Calculated properties

LiHoS2 (space group R-3m) by r²SCAN+rVV10 → density 4.94 g/cm³, energy relative to competing phases -63 meV/atom
As2Cs2Pt (space group Cmcm, orthorhombic) by DFT-PBE → density 5.70 g/cm³, E_coh 3.10 eV atom⁻¹
HfTeS (space group P3m1) by DFT-r2SCAN → density 6.68 g/cm³, energy relative to competing phases 20 meV/atom, E_coh 5.24 eV atom⁻¹
ZrCo3B2 (space group P6/mmm) by DFT-r2SCAN → density 7.90 g/cm³, energy relative to competing phases 57 meV/atom, E_coh 5.85 eV atom⁻¹, electronic density of states at the Fermi level N(EF) 0.45 per eV per atom
Li2W2CN2 (space group P63/mmc) by DFT-r2SCAN → density 10.89 g/cm³, E_coh 5.81 eV atom⁻¹, electronic density of states at the Fermi level N(EF) 0.05 per eV per atom
BiO4V (space group P321, trigonal) by DFT-PBE → density 3.83 g/cm³, energy relative to competing phases 97 meV/atom, E_coh 5.28 eV atom⁻¹ [experimental value: BiO4V (pucherite, Pbcn): density = 6.69 g/cm³]
Cl6CoNb (space group P1, triclinic) by r²SCAN+U+rVV10 → density 3.14 g/cm³, energy relative to competing phases 46 meV/atom
WNiIr (space group Imm2) by DFT-r2SCAN → density 17.81 g/cm³, E_coh 6.78 eV atom⁻¹, electronic density of states at the Fermi level N(EF) 0.62 per eV per atom
TlCl (space group P63/mmc) by r²SCAN+rVV10 → density 6.29 g/cm³, energy relative to competing phases 50 meV/atom, E_coh 3.00 eV atom⁻¹ [experimental value: TlCl (Pm-3m): density = 7.02 g/cm³, cohesive energy = 2.6 eV per atom]
TmNiSb (space group F-43m) by DFT-r2SCAN → density 9.53 g/cm³, energy relative to competing phases -126 meV/atom
B2Eu3O6 (space group C2/m, monoclinic) by DFT-r2SCAN → density 6.64 g/cm³, energy relative to competing phases 50 meV/atom, E_coh 6.26 eV atom⁻¹, electronic density of states at the Fermi level N(EF) 0.16 per eV per atom [experimental value: B2Eu3O6 (rhombohedral, R-3c): density = 6.31 g/cm³ (single crystal)]
Ca2Ni3 (space group P-3m1, trigonal) by DFT-r2SCAN → density 3.83 g/cm³, E_coh 3.72 eV atom⁻¹, electronic density of states at the Fermi level N(EF) 0.715 per eV per atom